Within r2SCAN, the Hf4AsN4Te(0001) surface (space group P-6m2) is found to have a work function Φ of 5.45 eV.

The (123) facet of Fe5Co6Si (iron cobalt silicide) (space group Immm) was studied in r2SCAN, where its work function Φ equals 4.87 eV.

Within r2SCAN, the (10-12) facet of Os3B4 (osmium boride) (space group P63/mmc) is found to have a work function Φ of 5.12 eV.

Within r2SCAN, the (105) facet of UCo2B2 (uranium cobalt boride) (space group I4/mmm) is found to have a work function Φ of 3.00 eV.

Within r2SCAN, the (210) facet of CoNiB2 (cobalt nickel boride) (space group P21/m) (treated as non-magnetic) is found to have a work function Φ of 5.27 eV.

the SrZr2CN2(0001) surface (space group P-3m1) was studied in r2SCAN, where its work function Φ equals 2.50 eV.

Within r2SCAN, the (001) facet of Hf-Ru-Ga compound Hf2Ru5Ga2 (space group Cmcm) is found to have a work function Φ of 4.39 eV.

The (30-31) facet of Ca-Ni-Zn compound CaNi2Zn3 (space group P6/mmm) (treated as non-magnetic) was studied in r2SCAN, where its work function Φ equals 3.65 eV.

The (116) facet of Pt11Ge6 (platinum germanide) (space group P-4m2) was studied in PBEsol, where its work function Φ equals 5.05 eV.

Within r2SCAN, the (015) facet of Ta3Ni4Be2Si2 (tantalum nickel beryllium silicide) (space group Immm) (treated as non-magnetic) is found to have a work function Φ of 4.48 eV.

The (120) surface of WReCo2P2 (space group Pmn21) was studied in r2SCAN, where its work function Φ equals 4.66 eV.

The (110) facet of Li-Pt-Zn compound LiPtZn2 (space group F-43m) was studied in r2SCAN+rVV10, where its work function Φ equals 4.18 eV.

Within r2SCAN, the (001) facet of Ti-Re-Al compound Ti2ReAl (space group Pmma) is found to have a work function Φ of 4.47 eV.

Within r2SCAN, the (100) facet of V-Ni-Pt compound VNiPt2 (space group Pmmn) (treated as non-magnetic) is found to have a work function Φ of 5.15 eV.

Within r2SCAN+rVV10, the (010) facet of Ba2Y3Te6 (barium yttrium telluride) (space group C2/m) is found to have a work function Φ of 3.45 eV.

The (110) facet of Mn-Ta-Ga compound Mn2TaGa (space group Fm-3m) was studied in r2SCAN, where its work function Φ equals 4.47 eV.

Within r2SCAN, the (010) facet of V-Ni-Pt compound VNiPt (space group Ama2) is found to have a work function Φ of 4.89 eV.

Within r2SCAN, the (110) facet of V-Os compound VOs (space group Pm-3m) is found to have a work function Φ of 4.79 eV.

The (130) facet of CaSc4O6 (calcium scandium oxide) (space group Cmcm) was studied in r2SCAN, where its work function Φ equals 2.54 eV.

Within r2SCAN, the Ti4Ge3Sb5(001) surface (space group P-42m) is found to have a work function Φ of 4.82 eV.

The (311) facet of ZrRuB (zirconium ruthenium boride) (space group Pmma) was studied in PBEsol, where its work function Φ equals 4.13 eV.

Within r2SCAN, the (211) facet of Ni-Ga compound NiGa2 (space group I4/mmm) (treated as non-magnetic) is found to have a work function Φ of 4.57 eV.

The (100) surface of ZrIr2Zn (space group Fm-3m) was studied in r2SCAN, where its work function Φ equals 4.02 eV.

Within PBEsol, the (110) facet of BaPtSi (barium platinum silicide) (space group P213) is found to have a work function Φ of 2.27 eV.